When trigonal Pt2ZnGe2 (space group P-3m1) is calculated with HSE06, the elastic stiffness constant C33 is 245.2 GPa, the elastic stiffness constant C44 is 46.48 GPa, the νH is 0.376, the polycrystalline longitudinal sound velocity is 3.948 km/s, the polycrystalline transverse sound velocity is 1.759 km/s and the θD from the mean sound velocity is 230.5 K. We ran r²SCAN on tetragonal Pd7Cu (space group I4/mmm) (in the unit cell of Ag7Cu) and found that its elastic stiffness constant C33 is 101.8 GPa, its elastic stiffness constant C44 is 36.99 GPa, its νH is 0.358, its polycrystalline longitudinal sound velocity is 3.340 km/s, its polycrystalline transverse sound velocity is 1.570 km/s and its θD from the mean sound velocity is 206.3 K. When tetragonal Mg5RhAg (space group P4/mmm) is calculated with PBEsol, the elastic stiffness constant C33 is 73.77 GPa, the elastic stiffness constant C44 is 32.09 GPa, the νH is 0.314, the polycrystalline longitudinal sound velocity is 4.806 km/s, the polycrystalline transverse sound velocity is 2.503 km/s and the θD from the mean sound velocity is 310.2 K. When rhombohedral AgZn5Ga4 (space group R-3m) is calculated with PBEsol, the elastic stiffness constant C33 is 159.0 GPa, the elastic stiffness constant C44 is 43.15 GPa, the νH is 0.332, the polycrystalline longitudinal sound velocity is 3.943 km/s, the polycrystalline transverse sound velocity is 1.978 km/s and the θD from the mean sound velocity is 263.4 K. We ran PBEsol on trigonal RbLiZrF6 (space group P312) and found that its elastic stiffness constant C33 is 34.22 GPa, its elastic stiffness constant C44 is 12.61 GPa, its νH is 0.307, its polycrystalline longitudinal sound velocity is 3.574 km/s, its polycrystalline transverse sound velocity is 1.885 km/s and its θD from the mean sound velocity is 243.6 K. We ran PBEsol on Zr6SiP2 (space group P-62m) and found that its elastic stiffness constant C33 is 227.6 GPa, its elastic stiffness constant C44 is 90.66 GPa, its νH is 0.271, its polycrystalline longitudinal sound velocity is 6.269 km/s, its polycrystalline transverse sound velocity is 3.516 km/s and its θD from the mean sound velocity is 440.5 K. When tetragonal Ba2Sc2O5 (space group P4/mmm) (at p = 20 GPa) is calculated with HSE06, the elastic stiffness constant C33 is 231.4 GPa, the elastic stiffness constant C44 is 68.09 GPa, the νH is 0.344, the polycrystalline longitudinal sound velocity is 6.890 km/s, the polycrystalline transverse sound velocity is 3.362 km/s and the θD from the mean sound velocity is 469.9 K. We ran HISS on trigonal Cd2SeTe (space group P3m1) and found that its elastic stiffness constant C33 is 81.65 GPa, its elastic stiffness constant C44 is 13.89 GPa, its νH is 0.346, its polycrystalline longitudinal sound velocity is 3.497 km/s, its polycrystalline transverse sound velocity is 1.697 km/s and its θD from the mean sound velocity is 179.7 K. When TiPtNi2Ge2 (space group P4mm) is calculated with r²SCAN, the elastic stiffness constant C33 is 289.4 GPa, the elastic stiffness constant C44 is 24.40 GPa, the νH is 0.400, the polycrystalline longitudinal sound velocity is 4.748 km/s, the polycrystalline transverse sound velocity is 1.942 km/s and the θD from the mean sound velocity is 272.7 K. We ran HSE06 on trigonal LiGeBiS3 (space group P3m1) and found that its elastic stiffness constant C33 is 59.75 GPa, its elastic stiffness constant C44 is 4.53 GPa and its νH is 0.359. When Mo3Pt2NiSi3 (space group P3m1) is calculated with PBEsol, the elastic stiffness constant C33 is 280.5 GPa, the elastic stiffness constant C44 is 40.26 GPa, the νH is 0.434, the polycrystalline longitudinal sound velocity is 4.870 km/s, the polycrystalline transverse sound velocity is 1.667 km/s and the θD from the mean sound velocity is 223.9 K. When tetragonal Hf4Mn (space group I4/m) is calculated with PBEsol, the elastic stiffness constant C33 is 247.8 GPa, the elastic stiffness constant C44 is 44.69 GPa, the νH is 0.327, the polycrystalline longitudinal sound velocity is 3.705 km/s, the polycrystalline transverse sound velocity is 1.881 km/s and the θD from the mean sound velocity is 235.2 K. We ran PBEsol on rhombohedral InGaF6 (space group R-3) and found that its elastic stiffness constant C33 is 90.58 GPa, its elastic stiffness constant C44 is 50.35 GPa, its νH is 0.100, its polycrystalline longitudinal sound velocity is 3.812 km/s, its polycrystalline transverse sound velocity is 2.542 km/s and its θD from the mean sound velocity is 350.2 K. When Ti2SiMoC4 (space group P3m1) is calculated with r²SCAN, the elastic stiffness constant C33 is 350.6 GPa, the elastic stiffness constant C44 is 43.93 GPa, the νH is 0.347, the polycrystalline longitudinal sound velocity is 7.956 km/s, the polycrystalline transverse sound velocity is 3.848 km/s and the θD from the mean sound velocity is 557.7 K. We ran PBEsol on tetragonal Ti2Ir4Ni2B (space group I4/mmm) and found that its elastic stiffness constant C33 is 391.0 GPa, its elastic stiffness constant C44 is 88.54 GPa, its νH is 0.327, its polycrystalline longitudinal sound velocity is 5.403 km/s, its polycrystalline transverse sound velocity is 2.739 km/s and its θD from the mean sound velocity is 391.5 K. We ran r²SCAN on rhombohedral MgAlInHfO6 (space group R3) and found that its elastic stiffness constant C33 is 280.0 GPa, its elastic stiffness constant C44 is 79.04 GPa, its νH is 0.298, its polycrystalline longitudinal sound velocity is 6.802 km/s, its polycrystalline transverse sound velocity is 3.651 km/s and its θD from the mean sound velocity is 546.3 K. We ran HSE06 on Co4ZnIn3 (space group P4/mmm) and found that its elastic stiffness constant C33 is 252.9 GPa, its elastic stiffness constant C44 is 97.21 GPa, its νH is 0.269, its polycrystalline longitudinal sound velocity is 5.282 km/s, its polycrystalline transverse sound velocity is 2.969 km/s and its θD from the mean sound velocity is 409.8 K. We ran r²SCAN on tetragonal Sr3In2O5Te (space group P4/mmm) and found that its elastic stiffness constant C33 is 100.8 GPa, its elastic stiffness constant C44 is 31.76 GPa, its νH is 0.309, its polycrystalline longitudinal sound velocity is 4.831 km/s, its polycrystalline transverse sound velocity is 2.540 km/s and its θD from the mean sound velocity is 321.4 K. We ran PBEsol on Ta4Ni (space group I4/m) and found that its elastic stiffness constant C33 is 270.6 GPa, its elastic stiffness constant C44 is 57.69 GPa, its νH is 0.390, its polycrystalline longitudinal sound velocity is 4.160 km/s, its polycrystalline transverse sound velocity is 1.767 km/s and its θD from the mean sound velocity is 234.2 K. We ran PBEsol on V2NbCu3 (space group P4/mmm) and found that its elastic stiffness constant C33 is 252.2 GPa, its elastic stiffness constant C44 is 124.6 GPa, its νH is 0.342, its polycrystalline longitudinal sound velocity is 5.742 km/s, its polycrystalline transverse sound velocity is 2.812 km/s and its θD from the mean sound velocity is 400.6 K. When rhombohedral cadmium(II) selenide (space group R-3m) is calculated with HSE06+D3, the elastic stiffness constant C33 is 22.92 GPa, the elastic stiffness constant C44 is 5.77 GPa and the νH is 0.304. As measured, CdSe (P63mc) has a Poisson's ratio of 0.37. We ran PBEsol on rhombohedral LaKSeTe (space group R3m) and found that its elastic stiffness constant C33 is 42.47 GPa, its elastic stiffness constant C44 is 18.62 GPa, its νH is 0.255, its polycrystalline longitudinal sound velocity is 3.411 km/s, its polycrystalline transverse sound velocity is 1.955 km/s and its θD from the mean sound velocity is 198.9 K. We ran r²SCAN on tetragonal Ni5TlP (space group P4/mmm) and found that its elastic stiffness constant C33 is 277.3 GPa, its elastic stiffness constant C44 is 69.20 GPa, its νH is 0.322, its polycrystalline longitudinal sound velocity is 5.275 km/s, its polycrystalline transverse sound velocity is 2.703 km/s and its θD from the mean sound velocity is 389.1 K. We ran PBEsol on Mg3Pt2In2 (space group R-3m) and found that its elastic stiffness constant C33 is 147.4 GPa, its elastic stiffness constant C44 is 26.08 GPa, its νH is 0.370, its polycrystalline longitudinal sound velocity is 3.896 km/s, its polycrystalline transverse sound velocity is 1.770 km/s and its θD from the mean sound velocity is 222.9 K.